PET-OMAD-S (machine-learned potential) predicts that the (001) surface of In2S2Se (C2/c) (8.9 Å film) has a surface energy σ of 0.03 J/m2.

DFT (PBEsol) predicts that the (110) face of Zr-In compound Zr5In3 (Fmmm, #69) (5.1 Å film) has a surface energy σ of 1.47 J/m2.

r2SCAN meta-GGA predicts that the (110) face of Sc-Ir-Ni compound Sc5IrNi4 (P4/mmm, #123) (6.6 Å film) has a surface energy σ of 1.58 J/m2.

DFT (PBEsol) predicts that the (100) surface of HfCuGeSi (P4/nmm) (11.1 Å film) has a surface energy σ of 2.02 J/m2.

r2SCAN meta-GGA gives the (100) face of niobium nitride (Nb3N) (Pnma, #62) (8.2 Å film) a surface energy σ of 2.41 J/m2.

DFT (PBEsol) gives SnSi3C (010) (Imm2, #44) (5.6 Å film) a surface energy σ of 1.23 J/m2.

rVV10+SOC gives the (001) face of niobium vanadium boride (NbVB) (I4/mmm, #139) (6.5 Å film) a surface energy σ of 3.11 J/m2.

DFT (PBEsol) predicts that the (100) face of Mn-Fe-Ni compound MnFe2Ni (I4/mmm, #139) (6.9 Å film) (remark: doubtful) has a surface energy σ of 3.20 J/m2.